Simulation summary

According to HSE06@PBE, Al₂GaAs₃ [P3m1] has a calculated min. direct gap of 1.898 eV.
At the PBEsol level, YScIn2Al2N6 [P3m1] (+1% uniaxial strain along [0001]) shows a direction-averaged hole mass m_h (harmonic mean) of 0.694 m₀, a strain-induced change in total energy of 1.244 meV per atom and a σ (uniaxial, tension positive) of 3.716 GPa.
At the LDA level, AuBr [P42/ncm] (+2% uniaxial strain along [100]) shows a strain-induced change in total energy of -0.489 meV per atom and a σ (uniaxial, tension positive) of -0.258 GPa.
At the PET-OMat-S (machine-learned potential) level, VZrTiSi₆ [P2] shows a bulk modulus K of 142 GPa.